DFT results

Task: estimate the r2SCAN+rVV10 result for the band of the O-H stretch of OH bonded to Ge (one mode per cell) at the reacting site after the step H2O(g) → OH* + H* (at the two atoms of one dimer (bare Ge and bare Ge)) on Si(001)-(2×1) slab with the remaining surface sites passivated by hydrogen (cell area 2.4 nm²) (remark: the product may have lower forms).
Answer: mean bond length ⟨r⟩ of the stretching bonds 0.963 angstrom and bond-parallel Cartesian force constant k∥ between the two bonded atoms 49.5 eV/Å²

Q: What does r2SCAN+rVV10 give for the band of the Si-O stretch of OH bonded to Si (mixed with the motion of the slab's own bonds; the higher in wavenumber of 2 such; one mode per cell) at the reacting site after the step O-H* + HfCp(NMe2)3 → O-Hf(C5H5)(NMe2)2* + HNMe2 on hydroxylated (101) face of α-cristobalite SiO2 with 4.9 OH nm⁻² present as single silanols (cell area 1.6 nm²) (remark: the product may have lower forms)?
A: The mean bond length ⟨r⟩ of the stretching bonds is 1.609 angstrom, the bond-parallel Cartesian force constant k∥ between the two bonded atoms is 27.8 eV/Å² and the participation of the named motion in the band is 62 %.

Q: What does r2SCAN+rVV10 give for the band of the Si-N stretch of NH bonded to Hf and Si (mixed with the motion of the slab's own bonds; one mode per cell) at the reacting site after the step N-H* + Hf(MeCp)2Me(OMe) → N-Hf(MeCp)2(OMe)* + CH4 on β-Si3N4(0001) with 6.0 NH2 and 6.0 NH per nm² (1.5 nm² cell) (remark: the product may have lower forms)?
A: The mean bond length ⟨r⟩ of the stretching bonds is 1.722 angstrom, the bond-parallel Cartesian force constant k∥ between the two bonded atoms is 17.7 eV/Å² and the participation of the named motion in the band is 39 %.

Task: estimate the rev-vdW-DF2 result for the band of the antisymmetric C-H stretch of CH3 bonded to Si (6 modes per cell) at the reacting site after the step O-H* + SiMe3(NMe2) → O-SiMe3* + HNMe2 on Al2O3 (amorphous, surface OH: 7.2 nm⁻²) (cell area 1.1 nm²) (remark: one small patch, and a learned potential made the glass; the product may have lower forms).
Answer: mean bond length ⟨r⟩ of the stretching bonds 1.103 angstrom

Task: estimate the r2SCAN+rVV10 result for the band of the Hf-N stretch of N bonded to two C and Hf (mixed with the rock of CH3 bonded to N; 2 modes per cell) at the reacting site after the step O-H* + Hf(NMe2)4 → O-Hf(NMe2)3* + HNMe2 on Ge(100)-(2×1) with 0.5 ML OH and 0.5 ML H (one of each on every dimer, OH all on one side of the row) (cell area 1.3 nm²) (remark: the product may have lower forms).
Answer: mean bond length ⟨r⟩ of the stretching bonds 2.046 angstrom, bond-parallel Cartesian force constant k∥ between the two bonded atoms 17.3 eV/Å² and participation of the named motion in the band 44 %

Q: What does r2SCAN+rVV10 give for the band of the Hf-O stretch of OH bonded to Hf (mixed with the motion of the slab's own bonds; one mode per cell) at the reacting site before the step O-H* + ZnEt2 → O-ZnEt* + C2H6 on hydroxylated m-HfO2(-111) with 2.3 terminal and 2.3 bridging OH groups per nm² (cell area 1.3 nm²)?
A: The mean bond length ⟨r⟩ of the stretching bonds is 2.037 angstrom and the bond-parallel Cartesian force constant k∥ between the two bonded atoms is 12.6 eV/Å².

Task: estimate the r2SCAN+rVV10 result for the band of the free N-H stretch of hydrogen-bonded NH2 bonded to Al (one mode per cell) at the reacting site after the step N-H* + HfCl4 → N-HfCl3* + HCl on AlN(10-10), with one NH2 on each top Al and one H on each top N (0.9 nm² cell) (remark: the product may have lower forms).
Answer: mean bond length ⟨r⟩ of the stretching bonds 1.010 angstrom

Task: estimate the rev-vdW-DF2 result for the band of the symmetric Si-C stretch of CH3 bonded to Ru and Si (mixed with the skeletal bend at Ru bonded to C, 9 Ru and Si; one mode per cell) at the reacting site before the step Cl* + SiMe3* → SiMe3Cl (earlier: SiMe3Cl dissociates at its bond to Cl) on pristine Ru(0001) (cell area 1.0 nm²).
Answer: mean bond length ⟨r⟩ of the stretching bonds 1.933 angstrom